First-principles data

Calculations on BrLaTe [P4/nmm] (on the lattice of LaTeCl) with DFT (PBEsol) (remark: doubtful: the gap is so narrow that the bands may be crossed or inverted) yield a theoretical bandgap of 0.03 eV.
Calculations on As3ScTe6 [R3m] with r2SCAN+D3(BJ) yield a harmonic average of the effective mass of holes over crystal directions of 0.291 m_0.
Calculations on Ba2NO3Ta [Cmcm] with evGW0@PBEsol yield a theoretical bandgap of 2.07 eV.
Calculations on CdCl6Rb2Sr [Fm-3m] with optB88-vdW (remark: without LO-TO splitting) yield an ω_max(Γ) of 293 cm^-1.
With r2SCAN meta-GGA, we obtain for BeS4Zn3 [R3m] (+1.6% uniaxial strain along [1-100]) a theoretical bandgap of 3.10 eV.
With PBEsol+DMFT, we obtain for TaNb2C2 [R-3m] a largest long-lived d-shell local moment in the paramagnetic state of 0.083 Bohr magnetons, a largest instantaneous d-shell moment m_inst of 1.679 Bohr magnetons and a quasiparticle mass enhancement of 1.063.
Calculations on GeO4Ti [I-4m2] (-3.6% biaxial strain in the (110) plane) with HSE06 hybrid DFT yield a theoretical bandgap of 4.03 eV.
Calculations on CuMoRu2 [P4/mmm] with HSE06 hybrid DFT yield a formation enthalpy of 0.11 eV atom⁻¹.
With r2SCAN+SOC, we obtain for AuCa2 [Cmce] (+0.5% uniaxial strain along [100]) a density of states within about 0.2 eV of the Fermi energy of 0.768 states/eV per atom.
Calculations on AuNb4 [I4/m] with r2SCAN meta-GGA yield a density of states within about 0.2 eV of the Fermi energy of 0.898 states/eV per atom.
With HSE06 hybrid DFT, we obtain for InAl3Sb4 [P3m1] a lowest optical phonon frequency at Γ (imaginary shown as negative) of 35.69 cm^-1.
Calculations on ScVO4 [Cmcm] with DFT-LDA (remark: doubtful) yield a harmonic average of the effective mass of holes over crystal directions of 2.161 m_0.